Task: estimate the DFT-PBEsol result for Cu substituting for Ga in wurtzite GaP (P63mc) (1 in 18) (remark: doubtful: it includes the strain energy of another functional's geometry).
Answer: substitution energy 1.89 eV

Q: What does SOGGA give for a neutral La-on-Ca antisite in Ca2LaSe3 (P-3m1) (24-atom cell, from the pure elements) (remark: doubtful: it includes the strain energy of another functional's geometry)?
A: The formation energy is -0.09 eV.

Q: What does DFT-r2SCAN give for Y6Rh4Zn5Au (Amm2)?
A: The density of states within about 0.4 eV of the Fermi level is 0.690 states/eV per atom.

Q: What does DFT-r2SCAN give for Na substituting for Sn in α-Sn (Fd-3m) (1 in 32)?
A: The substitution energy is 1.70 eV.

Q: What does DFT-PBEsol give for VMo8 (I4/mmm) (remark: without LO-TO splitting)?
A: The highest zone-center phonon frequency is 284 cm-1.

Q: What does SevenNet-0 (machine-learned potential) give for W at the Nb position (next to 8 Nb) in Nb3Rh (P4/mmm) (site fraction 1/24)?
A: The substitution energy is -0.01 eV.

Q: What does rev-vdW-DF2 give for Sc6HfZrO12 (Pm)?
A: The density of states within about 0.4 eV of the Fermi level is 0.144 states/eV per atom.

Task: estimate the DFT-PBEsol result for Cu2HPS4 (P1).
Answer: shear modulus (Hill average) 29.52 GPa, Young's modulus (Hill average) 74.41 GPa, Poisson's ratio (Hill average) 0.260, longitudinal speed of sound in a polycrystal 4.973 km/s, transverse speed of sound in a polycrystal 2.830 km/s and elastic Debye temperature 370.3 K